Computed values

Calculations on hole carriers in Au₂P₂Se₆Tl₂ in C2/m with HSE06 with spin–orbit coupling yield a (S²σ/τ)_max at T = 300 K of 12 ×10¹⁰ W/(m K² s), a (S²σ/τ)_max at T = 600 K of 23 ×10¹⁰ W/(m K² s) and a (S²σ/τ)_max at T = 900 K of 29 ×10¹⁰ W/(m K² s).
Calculations on La2NiPtO6 in P21/c with r²SCAN+U and HSE06 yield a frequency of the strongest IR mode of 541 cm⁻¹, an integrated molar absorption coefficient of the strongest IR band of 1077 km/mol, an IR intensity summed over all modes of 7391 km/mol and a highest LO frequency of the IR-active modes of 653 cm⁻¹.
With r2SCAN meta-GGA, we obtain for ErO(OH) in P21/m an electron polaron coupling constant α of 2.35, a stabilisation energy of the electron polaron of 150 meV, a polaron effective mass m*_p (electron) of 0.72 m₀, a hole Fröhlich coupling constant of 4.68, a binding energy of the hole polaron of 312 meV and an average longitudinal optical (LO) phonon energy of 62 meV.
With r2SCAN meta-GGA, we obtain for L12 Pd₃Ti in Pm3̄m a first moment of the normalized titanium partial phonon density of states of 177 cm⁻¹ and a first moment of the normalized palladium partial phonon density of states of 149 cm⁻¹.
With r²SCAN+rVV10, we obtain for SrYAgTe2Se in Cmcm a first moment of the normalized silver partial phonon density of states of 87 cm⁻¹, a first moment of the normalized strontium partial phonon density of states of 92 cm⁻¹, a first moment of the normalized yttrium partial phonon density of states of 126 cm⁻¹, a first moment of the normalized tellurium partial phonon density of states of 100 cm⁻¹ and a first moment of the normalized selenium partial phonon density of states of 136 cm⁻¹.
With r2SCAN meta-GGA, we obtain for Ba₄O₁₀Zr₃ in I4/mmm a vibrational contribution to the free energy at 50 K of 50 meV atom⁻¹, a vibrational contribution to the free energy at 100 K of 47 meV atom⁻¹, a vibrational contribution to the free energy at 200 K of 33 meV atom⁻¹, a vibrational contribution to the free energy at 298 K of 9 meV atom⁻¹, a vibrational contribution to the free energy at 600 K of -101 meV atom⁻¹ and a vibrational contribution to the free energy at 1000 K of -304 meV atom⁻¹.
Calculations on hole carriers in K₂ZnCr₄O₁₄·2H₂O in P1̄ with r²SCAN with spin–orbit coupling (remark: The holes are so heavy that they may hop rather than move in bands, which the calculation assumes) yield a (S²σ/τ)_max at T = 300 K of 3.4 ×10¹⁰ W/(m K² s), a (S²σ/τ)_max at T = 600 K of 4.5 ×10¹⁰ W/(m K² s) and a (S²σ/τ)_max at T = 900 K of 4.5 ×10¹⁰ W/(m K² s).
Calculations on Ga₄S₇Sn in Pc (at 300 K) with r2SCAN meta-GGA yield a frequency ω at which the normalized cumulative κ_L of 100 nm grains reaches 50% of 34 cm⁻¹ and a frequency ω at which the normalized cumulative κ_L of 100 nm grains reaches 90% of 181 cm⁻¹.
With r²SCAN with spin–orbit coupling, we obtain for hole carriers in Ba₂InTe₅Y in Cmc2₁ (remark: The undoped crystal's own electrons and holes change the coefficient by 10 μV/K or more up to 10¹⁸ per cm³ at 900 K, and the second set's often at heavier doping and lower temperature too. Those values hang on the gap, and on giving electrons and holes the same relaxation time. r2SCAN usually makes a gap too narrow. HSE06 gives these bands a gap of 1.14 eV) a S (300 K, doping 1e+18 cm⁻³) of 441 uV/K, a S (300 K, doping 1e+19 cm⁻³) of 254 uV/K, a S (300 K, doping 1e+20 cm⁻³) of 114 uV/K and a S (300 K, doping 1e+21 cm⁻³) of 23 uV/K.
Calculations on CoNb₂S₆ in P1̄ with r²SCAN+rVV10 yield an average phonon frequency of 250 cm⁻¹, a Debye temperature from the first moment of the phonon density of states of 479 K, a largest phonon band gap of 0 cm⁻¹, a ZPVE of 46.5 meV atom⁻¹ and a specific heat at constant volume at 298 K of 0.449 kJ/(kg K).
With r2SCAN meta-GGA, we obtain for α-quartz-type boron phosphate a max. EO coefficient r_ij of 0.47 pm/V, a maximum n³r of 2.07 pm/V and a maximum n³r/ε with ε along the applied field of 0.38 pm/V.
With r²SCAN+rVV10, we obtain for HfP₂S₆ in Fdd2 (remark: without LO-TO splitting) a top zone-centre optical mode of 620 cm⁻¹.
With r2SCAN meta-GGA, we obtain for vanadium antimonate in I4₁md (at 600 K) a frequency ω at which the normalized cumulative κ_L of 100 nm grains reaches 50% of 119 cm⁻¹ and a frequency ω at which the normalized cumulative κ_L of 100 nm grains reaches 90% of 295 cm⁻¹.
With HSE06 with spin–orbit coupling, we obtain for BaPb in Cmcm a 300 K thermoelectric power (TEP) without doping of -6 uV/K, a 600 K thermoelectric power (TEP) without doping of -12 uV/K and a 900 K thermoelectric power (TEP) without doping of -18 uV/K.
With HSE06 hybrid DFT, we obtain for Rb2ZnH4 in Pnma an ε_inf of 2.87, a refraction index of 1.69, a refractive index anisotropy (Δn) of 0.004, a reflectance in the transparent region below the gap of 0.066 and an electronic polarizability volume of 11.8 Å³ per formula unit.
With r2SCAN meta-GGA, we obtain for Ge₂MgSc₂ in P4/mbm a resistivity temperature coefficient α at 300 K of 0.38 % per K, a volume resistivity at 77 K of 3.6 μΩ·cm, a 8 nm wire resistivity at 300 K along the best of three axes of 37 μΩ·cm, a current-weighted MFP at 300 K of 10 nm, a τ_Drude (300 K) of 21 fs and a carrier thermal conductivity at 300 K according to the Wiedemann–Franz law of 24 W/m·K.